DFT results

r2SCAN predicts that monoclinic Pb₄AtI₇ [#8] has a hole effective mass (harmonic mean over directions) of 0.884 m_0.
PBEsol predicts that triclinic K₄In₄AsP₃ [#1] (remark: doubtful: it relaxed to a cell whose proportions differ from the given one's by over 8%) has a hole effective mass (harmonic mean over directions) of 0.882 m_0, a largest normal-mode wavenumber at the simulation cell's Brillouin-zone center of 273.0 cm^-1 and an energy relative to the composition-weighted average of KInP and KInAs in their C2/m forms of 1.244 meV atom⁻¹.